First-principles data

Task: estimate the LDA result for ZrSOI2 (P-1) (remark: doubtful: it includes the strain energy of another functional's geometry).
Answer: formation energy -1.66 eV/atom

Task: estimate the r²SCAN result for MoPt5Cu4 (P4/mmm).
Answer: formation energy -0.21 eV/atom

Q: What does LDA give for RbAgInCl6 (C2) (remark: doubtful: it includes the strain energy of another functional's geometry)?
A: The formation energy is -1.29 eV/atom.

Q: What does SevenNet-l3i5+D3(BJ) (machine-learned potential) give for Sr3Nb2O8 (R-3m)?
A: The formation energy is -2.88 eV/atom.

Task: estimate the MACE-MPA-0 (machine-learned potential) result for MgHf3Pt2 (Pmc21).
Answer: formation energy -0.79 eV/atom

Q: What does r²SCAN give for KNi2Sb2P2 (Immm)?
A: The formation energy is -0.30 eV/atom.

Q: What does LDA give for Zn2SnGeAs4 (I-4)?
A: The formation energy is -0.08 eV/atom.

Q: What does rMS-RPBEl give for Sc6P3Sb2Bi (C2/m) (remark: doubtful: it includes the strain energy of another functional's geometry)?
A: The formation energy is -1.18 eV/atom.

Q: What does LAK give for a freestanding sheet of Tl2O2ClBr (Pmm2) (1-layer) (remark: doubtful: it includes the strain energy of another functional's geometry)?
A: The formation energy is -0.77 eV/atom.

Task: estimate the optB88-vdW result for Sc5Pt4Zn (P4/mmm) (remark: doubtful: it includes the strain energy of another functional's geometry).
Answer: formation energy -1.16 eV/atom

Q: What does PET-OMat-S (machine-learned potential) give for MgLi2SiSe4 (I-42m)?
A: The formation energy is -0.98 eV/atom.

Q: What does optB88-vdW give for AgCuGa2Se4 (Amm2) (remark: doubtful: it includes the strain energy of another functional's geometry)?
A: The formation energy is -0.41 eV/atom.

Task: estimate the rev-vdW-DF2 result for Sc3TeSe (P21/m) (remark: doubtful: it includes the strain energy of another functional's geometry).
Answer: formation energy -1.11 eV/atom

Q: What does LDA give for V4W3Mn (P4/mmm) (remark: doubtful: it includes the strain energy of another functional's geometry)?
A: The formation energy is -0.10 eV/atom.

Task: estimate the r²SCAN result for AgSnInSe3 (Cmcm).
Answer: formation energy -0.45 eV/atom

Task: estimate the r2SCAN+rVV10 result for TiHf8 (P6/mmm).
Answer: formation energy 0.07 eV/atom

Q: What does HSE give for V2Co2Zn (P4/mbm) (remark: doubtful: it includes the strain energy of another functional's geometry)?
A: The formation energy is 0.14 eV/atom.

Task: estimate the MACE-MPA-0+D3(BJ) (machine-learned potential) result for In5Ga3P4As4 (Cm).
Answer: formation energy -0.23 eV/atom

Task: estimate the LDA result for PtNiS4 (P2/m) (remark: doubtful: it includes the strain energy of another functional's geometry).
Answer: formation energy -0.47 eV/atom

Task: estimate the LDA result for a freestanding sheet of ZrSn3S7Se (Pm) (1-layer) (remark: doubtful: it includes the strain energy of another functional's geometry).
Answer: formation energy -0.68 eV/atom

Task: estimate the GGA-PBEsol result for Ba4H4Se4I3Br (Cm).
Answer: formation energy -1.29 eV/atom

Task: estimate the r²SCAN result for Ca2Pb2TeS3 (I4/mmm).
Answer: formation energy -1.39 eV/atom

Q: What does r²SCAN give for CaRuP (P4/nmm)?
A: The formation energy is -0.92 eV/atom.

Q: What does r²SCAN give for Mg3HfZr2Ni3 (Amm2)?
A: The formation energy is -0.18 eV/atom.

Task: estimate the optB88-vdW result for Au3Ag2Zn2 (C2/m) (remark: doubtful: it includes the strain energy of another functional's geometry).
Answer: formation energy -0.11 eV/atom

Q: What does PET-OMat-S (machine-learned potential) give for LaRhNiP2 (P4/nmm)?
A: The formation energy is -1.10 eV/atom.

Q: What does PET-OMat-S+D3(BJ) (machine-learned potential) give for ZnTe (P63mc)?
A: The formation energy is -0.39 eV/atom.
As measured, ZnTe (F-43m) has a formation enthalpy of -28.1 kcal/mol (298 K).

Q: What does GGA-PBEsol give for In5Ga2As7 (R3m)?
A: The formation energy is -0.20 eV/atom.

Task: estimate the r2SCAN+D3(BJ) result for a freestanding sheet of 1T-TiS2 (1-layer).
Answer: formation energy -1.49 eV/atom

Q: What does PET-OMat-S (machine-learned potential) give for LaPtPdIn (R3m)?
A: The formation energy is -0.86 eV/atom.

Q: What does PET-OMat-S (machine-learned potential) give for Mg4Hg4SeSTe6 (Cm)?
A: The formation energy is -0.53 eV/atom.

Task: estimate the LDA result for YCo2AlC (Cmcm) (remark: doubtful: it includes the strain energy of another functional's geometry).
Answer: formation energy -0.42 eV/atom